Calculated properties

Task: estimate the r2SCAN meta-GGA result for Tl6TeO12 (R-3).
Answer: density 9.91 g/cc, E_hull (compound itself excluded from the hull) -26 meV atom⁻¹ and cohesive energy of the solid 3.46 eV/atom

Q: What does r2SCAN meta-GGA give for Rb10Cu2Cd3Sn3Sb2 (Cmcm)?
A: The density is 4.04 g/cc, the E_hull (compound itself excluded from the hull) is 55 meV atom⁻¹ and the cohesive energy of the solid is 1.97 eV/atom.

Task: estimate the r2SCAN meta-GGA result for Ba4CoOs2O12 (R-3m).
Answer: density 7.60 g/cc, E_hull (compound itself excluded from the hull) -2 meV atom⁻¹, cohesive energy of the solid 5.44 eV/atom and electronic density of states at the Fermi level N(E_F) 0.33 per eV per atom

Q: What does r2SCAN+rVV10 give for TiV2 (P-3m1)?
A: The density is 5.55 g/cc, the E_hull (compound itself excluded from the hull) is 29 meV atom⁻¹, the cohesive energy of the solid is 4.91 eV/atom and the electronic density of states at the Fermi level N(E_F) is 1.20 per eV per atom.

Task: estimate the r2SCAN+rVV10 result for MoSeS (P-3m1).
Answer: density 5.92 g/cc, E_hull (compound itself excluded from the hull) 13 meV atom⁻¹ and cohesive energy of the solid 4.77 eV/atom

Task: estimate the r2SCAN+rVV10 result for Na3Sc4NbO6N2 (R-3m).
Answer: density 4.27 g/cc, E_hull (compound itself excluded from the hull) 40 meV atom⁻¹, cohesive energy of the solid 6.18 eV/atom and electronic density of states at the Fermi level N(E_F) 0.08 per eV per atom

Q: What does rev-vdW-DF2 give for NaWN2 (R-3m)?
A: The density is 8.73 g/cc, the E_hull (compound itself excluded from the hull) is 63 meV atom⁻¹ and the electronic density of states at the Fermi level N(E_F) is 0.50 per eV per atom.

Q: What does r2SCAN meta-GGA give for ZrGeTe (P4/nmm)?
A: The density is 6.76 g/cc, the E_hull (compound itself excluded from the hull) is -49 meV atom⁻¹, the cohesive energy of the solid is 4.84 eV/atom and the electronic density of states at the Fermi level N(E_F) is 0.22 per eV per atom.
Experimentally, ZrGeTe (P4/nmm) has a density of 7.66 g/cm³ (tetragonal, X-ray density).

Task: estimate the r2SCAN meta-GGA result for Ba2BiAlSe5 (Pnma).
Answer: density 5.40 g/cc, E_hull (compound itself excluded from the hull) -22 meV atom⁻¹ and cohesive energy of the solid 4.06 eV/atom

Task: estimate the r2SCAN+rVV10 result for AcTa2O6 (P4/mmm).
Answer: density 8.94 g/cc, E_hull (compound itself excluded from the hull) 46 meV atom⁻¹, cohesive energy of the solid 7.51 eV/atom and electronic density of states at the Fermi level N(E_F) 0.34 per eV per atom

Task: estimate the r2SCAN meta-GGA result for Sc3TiRh4SbTe3 (P-43m).
Answer: density 7.53 g/cc, E_hull (compound itself excluded from the hull) 9 meV atom⁻¹ and cohesive energy of the solid 5.10 eV/atom

Task: estimate the r2SCAN meta-GGA result for YAgO2 (I41/amd).
Answer: density 6.62 g/cc, E_hull (compound itself excluded from the hull) 88 meV atom⁻¹ and cohesive energy of the solid 5.56 eV/atom

Task: estimate the r2SCAN meta-GGA result for CaCu5-type YCu5 (P6/mmm).
Answer: density 7.74 g/cc, E_hull (compound itself excluded from the hull) -34 meV atom⁻¹, cohesive energy of the solid 4.13 eV/atom and electronic density of states at the Fermi level N(E_F) 0.47 per eV per atom

Task: estimate the r2SCAN meta-GGA result for LiAl2NbN4 (P2/m).
Answer: density 4.80 g/cc, E_hull (compound itself excluded from the hull) 220 meV atom⁻¹, cohesive energy of the solid 5.46 eV/atom and electronic density of states at the Fermi level N(E_F) 0.04 per eV per atom

Task: estimate the r2SCAN meta-GGA result for Ti8O5N3F8 (Pmmm).
Answer: density 4.25 g/cc, E_hull (compound itself excluded from the hull) 39 meV atom⁻¹, cohesive energy of the solid 6.13 eV/atom and electronic density of states at the Fermi level N(E_F) 0.25 per eV per atom

Q: What does r2SCAN meta-GGA give for Sr3CaAl2Ir2SbAsO6 (P4mm)?
A: The density is 7.07 g/cc, the E_hull (compound itself excluded from the hull) is 80 meV atom⁻¹, the cohesive energy of the solid is 5.57 eV/atom and the electronic density of states at the Fermi level N(E_F) is 0.18 per eV per atom.

Task: estimate the r2SCAN meta-GGA result for Li4B3C5 (Cmm2).
Answer: density 2.27 g/cc, E_hull (compound itself excluded from the hull) 14 meV atom⁻¹, cohesive energy of the solid 5.58 eV/atom and electronic density of states at the Fermi level N(E_F) 0.08 per eV per atom

Task: estimate the r2SCAN meta-GGA result for YTh3C2As2 (C2).
Answer: density 9.38 g/cc, E_hull (compound itself excluded from the hull) 170 meV atom⁻¹, cohesive energy of the solid 6.26 eV/atom and electronic density of states at the Fermi level N(E_F) 0.47 per eV per atom

Task: estimate the r2SCAN meta-GGA result for HfTa2Sn (P42/mmc).
Answer: density 14.10 g/cc, E_hull (compound itself excluded from the hull) 150 meV atom⁻¹, cohesive energy of the solid 6.47 eV/atom and electronic density of states at the Fermi level N(E_F) 1.28 per eV per atom

Task: estimate the r2SCAN meta-GGA result for Li2ScTiB6 (P3m1).
Answer: density 2.78 g/cc, E_hull (compound itself excluded from the hull) 23 meV atom⁻¹, cohesive energy of the solid 5.58 eV/atom and electronic density of states at the Fermi level N(E_F) 0.20 per eV per atom

Q: What does r2SCAN meta-GGA give for NH4LiSeO4 (Pna21)?
A: The density is 2.40 g/cc, the E_hull (compound itself excluded from the hull) is 144 meV atom⁻¹ and the cohesive energy of the solid is 3.64 eV/atom.

Task: estimate the r2SCAN meta-GGA result for Th4OsCSb2 (P-3m1).
Answer: density 10.48 g/cc, E_hull (compound itself excluded from the hull) 109 meV atom⁻¹, cohesive energy of the solid 6.23 eV/atom and electronic density of states at the Fermi level N(E_F) 0.46 per eV per atom

Q: What does r2SCAN+rVV10 give for ordered In0.5Al0.5Sb (R3m)?
A: The density is 5.03 g/cc, the E_hull (compound itself excluded from the hull) is 15 meV atom⁻¹ and the cohesive energy of the solid is 3.20 eV/atom.

Task: estimate the r2SCAN meta-GGA result for SiO2 (P212121).
Answer: density 2.22 g/cc, E_hull (compound itself excluded from the hull) 10 meV atom⁻¹ and cohesive energy of the solid 6.46 eV/atom
Measurements on SiO2 (hexagonal) find a density of 2650 kg/m³ (298 K). Measurements on SiO2 (phase not stated) find a cohesive energy of 1857 kJ/mol (atomisation enthalpy).

Task: estimate the r2SCAN+rVV10 result for FeSeS (P21/c).
Answer: density 6.24 g/cc, E_hull (compound itself excluded from the hull) 16 meV atom⁻¹ and cohesive energy of the solid 4.01 eV/atom

Task: estimate the r2SCAN meta-GGA result for NiGa12O19 (C2/m).
Answer: density 5.98 g/cc, E_hull (compound itself excluded from the hull) 38 meV atom⁻¹ and cohesive energy of the solid 4.90 eV/atom

Q: What does r2SCAN meta-GGA give for Ca3La7Ce3N13 (Cm)?
A: The density is 6.24 g/cc, the E_hull (compound itself excluded from the hull) is 24 meV atom⁻¹ and the cohesive energy of the solid is 5.65 eV/atom.

Q: What does r2SCAN+rVV10 give for NaLi11P4 (R-3m)?
A: The density is 1.72 g/cc, the E_hull (compound itself excluded from the hull) is 34 meV atom⁻¹ and the cohesive energy of the solid is 2.80 eV/atom.

Task: estimate the r2SCAN+rVV10 result for La3Ag (P4/mmm).
Answer: density 6.72 g/cc, cohesive energy of the solid 4.10 eV/atom and electronic density of states at the Fermi level N(E_F) 0.911 per eV per atom

Q: What does r2SCAN meta-GGA give for Cs5Rb4AuO (Cmcm)?
A: The density is 2.47 g/cc, the E_hull (compound itself excluded from the hull) is 51 meV atom⁻¹, the cohesive energy of the solid is 1.50 eV/atom and the electronic density of states at the Fermi level N(E_F) is 0.60 per eV per atom.

Task: estimate the r2SCAN meta-GGA result for Ag2ZnIn7 (I4/mmm).
Answer: density 7.59 g/cc, E_hull (compound itself excluded from the hull) 51 meV atom⁻¹, cohesive energy of the solid 2.40 eV/atom and electronic density of states at the Fermi level N(E_F) 0.39 per eV per atom

Task: estimate the r2SCAN+U result for CrTaO4 (P2/m).
Answer: density 7.20 g/cc and E_hull (compound itself excluded from the hull) 85 meV atom⁻¹